{"formula": "Mg1 O4 Zn3", "sg": "#25", "case": "biaxially strained by +0.75% in the (001) plane", "xc": "rigid-ion Morse (force field)", "energy relative to the unstrained cell [meV/atom]": 0.297, "mean in-plane stress, positive in tension [GPa]": 0.522}
{"formula": "ilmenite-type MgGeO3", "sg": "R-3", "case": "+0.75% uniaxial strain along [11-20]", "xc": "PET-MAD-S 1.6 (machine-learned potential)", "energy relative to the unstrained cell [meV/atom]": 0.506, "uniaxial stress, positive in tension [GPa]": 2.258}
{"formula": "Li4NbO4", "sg": "I4/m", "case": "+1.5% uniaxial strain along [100]", "xc": "PET-MAD-S 1.6 (machine-learned potential)", "energy relative to the unstrained cell [meV/atom]": 0.521, "uniaxial stress, positive in tension [GPa]": 1.150}
{"formula": "Ge1 Si3", "sg": "#187", "case": "+1.5% (112̄0) biaxial strain, out-of-plane dimension fixed", "xc": "PET-OMAD-S (machine-learned potential)", "energy relative to the unstrained cell [meV/atom]": 5.774, "mean in-plane stress, positive in tension [GPa]": 2.897}
{"formula": "Au1 Sb2 Sn2", "sg": "#41", "case": "biaxially strained by +2% in the (001) plane", "xc": "SevenNet-0 (machine-learned potential)", "energy relative to the unstrained cell [meV/atom]": 2.320, "mean in-plane stress, positive in tension [GPa]": 0.688}
{"formula": "Sb2SSeI2", "case": "sheet, +1.5% biaxial strain in its plane", "xc": "PET-MAD-S 1.6+D3(BJ) (machine-learned potential)", "energy relative to the unstrained cell [meV/atom]": 1.162, "mean in-plane stress, positive in tension [N/m]": 0.383}
{"formula": "Mo2 S7 Se1 W2", "sg": "#156", "case": "biaxially strained by -1% in the (0001) plane", "xc": "MACE-MPA-0+D3(BJ) (machine-learned potential)", "energy relative to the unstrained cell [meV/atom]": 3.708, "mean in-plane stress, positive in tension [GPa]": -3.360}
{"formula": "Al", "sg": "Fm-3m", "case": "-1% biaxial strain in the (001) plane", "xc": "GGA-PBE", "remark": "doubtful", "energy relative to the unstrained cell [meV/atom]": 2.387}
{"formula": "TaNbO5", "sg": "P2/m", "case": "+2.4% biaxial strain in the (001) plane, other dimensions held", "xc": "r2SCAN meta-GGA", "energy relative to the unstrained cell [meV/atom]": 2.745, "mean in-plane stress, positive in tension [GPa]": 1.348}
{"formula": "Ba2 O6 Pb1 Ti1", "sg": "#38", "case": "biaxially strained by +3.6% in the (100) plane", "xc": "SevenNet-l3i5 (machine-learned potential)", "energy relative to the unstrained cell [meV/atom]": 14.48, "mean in-plane stress, positive in tension [GPa]": 3.862}
{"formula": "C1 Sn1 Te1 Zn1", "sg": "#24", "case": "biaxially strained by -2% in the (001) plane", "xc": "PET-OMat-S (machine-learned potential)", "energy relative to the unstrained cell [meV/atom]": 6.793, "mean in-plane stress, positive in tension [GPa]": -2.487}
{"formula": "wurtzite AlN", "sg": "P63mc", "case": "+1.6% biaxial strain in the (11-20) plane", "xc": "MEAM (force field)", "energy relative to the unstrained cell [meV/atom]": 5.319, "mean in-plane stress, positive in tension [GPa]": 5.219}